Calculated properties

compound	symmetry	case	theory	remark	result	expt.
NbRu₂Al₃	P4/mmm, tetragonal	[001], [100] shear strain component = +3.38%	LDA	-	density of states within about 0.2 eV of the Fermi level 0.716 states/eV per atom; energy relative to the unstrained cell 6.318 meV/atom; shear stress 4.276 GPa	-
ordered TlBr₀.₈I₀.₂	C2/m, monoclinic	(001) in-plane biaxial strain of +3%, no out-of-plane cell relaxation	evGW0@PBEsol	-	theoretical band gap 3.5 eV	-
InN	R3m, rhombohedral	-	HSE06	-	theoretical smallest direct gap 0.548 eV	InN (wurtzite, P63mc): band gap 0.67 eV (300 K)
LiCN	Pmmn, orthorhombic	-	PBEsol	doubtful	Poisson's ratio (Hill average) 0.255; transverse speed of sound in a polycrystal 3.490 km/s	-
Ti₈Mn₃Ag	P4/mmm, tetragonal	-	PET-OMat-S (machine-learned potential)	-	shear modulus (Hill average) 36.43 GPa; Young's modulus (Hill average) 99.72 GPa; elastic constant C11 239.5 GPa; elastic constant C12 74.80 GPa; elastic constant C13 87.07 GPa; elastic constant C33 172.2 GPa	-
CH₇P₇Se₄	Pc, monoclinic	-	r2SCAN+D3(BJ)	doubtful	electron effective mass 1.58 electron masses	-
PbCd₂SeTe₂	P3m1, trigonal	pressure: 2 GPa	HSE06	-	theoretical band gap 1.1 eV	-
Pt₂ZnIn₂	P3̄m1, trigonal	pressure: 8 GPa	PBEsol	-	elastic constant C33 305.9 GPa; elastic constant C44 67.74 GPa; Poisson's ratio (Hill average) 0.361; longitudinal speed of sound in a polycrystal 4.371 km/s; transverse speed of sound in a polycrystal 2.039 km/s; elastic Debye temperature 264.0 K	-
HfSi₆CGe₆	Cm, monoclinic	-	SCAN	-	theoretical band gap 0.0 eV	-
Np₂Rh₂Sn	P4/mbm, tetragonal	-	TASK	-	magnetic moment 1.5 μB per atom	-
spinel CdIn₂O₄	Fd3̄m, cubic	pressure: 4 GPa	PBEsol	-	electron effective mass 0.17 electron masses	-
TiNbPd4	C2/m	on the lattice of TiVPd4	AM05	-	density of states within about 0.2 eV of the Fermi level 0.722 states/eV per atom	-